Calculated properties

* Al5Ti4Cu (space group P4/mmm, tetragonal), +0.75% shear strain between [001] and [110]: PET-OMat-S (machine-learned potential) ΔE vs. the undeformed cell 0.294 meV per atom, shear component of the stress tensor 0.817 GPa
* PdHf5 (space group Cmmm, orthorhombic), +1% uniaxial strain along [100], other dimensions held: PET-OMAD-S (machine-learned potential) ΔE vs. the undeformed cell 1.101 meV per atom, uniaxial tensile stress (negative in compression) 1.738 GPa
* C10H10Cl2CdN6O2 (space group P-1, triclinic), +1.2% biaxial strain in the (001) plane: rVV10 ΔE vs. the undeformed cell 0.294 meV per atom, mean in-plane stress (negative in compression) 0.378 GPa
* Al2Ti (space group Cmmm, orthorhombic), +2.25% biaxial strain in the (100) plane, other dimensions held: PET-OMat-S (machine-learned potential) ΔE vs. the undeformed cell 11.66 meV per atom, mean in-plane stress (negative in compression) 4.942 GPa
* GaFeMnV (space group F-43m, cubic), +3.6% uniaxial strain along [111]: PET-OMat-S (machine-learned potential) ΔE vs. the undeformed cell 12.63 meV per atom, uniaxial tensile stress (negative in compression) 9.039 GPa
* InSnO3 (space group P-31m), -1.6% biaxial strain in the (0001) plane: PBEsol+D3 ΔE vs. the undeformed cell 4.383 meV per atom, mean in-plane stress (negative in compression) -2.539 GPa
* Al2Cd2SiGeO8F2 (space group C2, monoclinic), -2.4% uniaxial strain along [010]: r²SCAN ΔE vs. the undeformed cell 5.122 meV per atom, uniaxial tensile stress (negative in compression) -6.259 GPa
* AlGaTe2 (space group P4/nmm), -0.5% biaxial strain in the (001) plane: PBEsol ΔE vs. the undeformed cell 0.566 meV per atom, mean in-plane stress (negative in compression) -0.710 GPa
* AlHg2CuTe4 (space group Pmn21, orthorhombic), -3% uniaxial strain along [100]: LDA ΔE vs. the undeformed cell 4.737 meV per atom, uniaxial tensile stress (negative in compression) -1.671 GPa
* ZnHgCd2S4 (space group Pm, monoclinic), +3% biaxial strain in the (001) plane, other dimensions held: SevenNet-l3i5+D3(BJ) (machine-learned potential) ΔE vs. the undeformed cell 16.89 meV per atom, mean in-plane stress (negative in compression) 3.542 GPa
* SnTiCa2PN3 (space group Pm, monoclinic), +1.2% biaxial strain in the (001) plane: PET-OMAD-S (machine-learned potential) ΔE vs. the undeformed cell 2.572 meV per atom, mean in-plane stress (negative in compression) 2.312 GPa
* HfSn3S6Se2 (space group P3m1), +3% biaxial strain in the (10-10) plane, other dimensions held: rev-vdW-DF2 ΔE vs. the undeformed cell 9.907 meV per atom, mean in-plane stress (negative in compression) 2.171 GPa